Formula & System & Method & Remark & N 1s binding energy shift with respect to N bound to 2 C and one Zr in gas-phase TDMAZr [eV] \\
\hline
amorphous HfO$_{2}$ with a surface OH density of 6.7 nm⁻² & N atom (in C6H18N3Zr; bonded to 2 C and Zr; one of 3 alike) of the adsorbed product of the step O-H* + Zr(NMe2)4 → O-Zr(NMe2)3* + HNMe2, surface coverage 0.84 nm⁻² & PBEsol ΔSCF on r²SCAN+rVV10 geometries & not checked against measurements; one small patch, and a learned potential made the glass; the product may have lower forms & -1.03 \\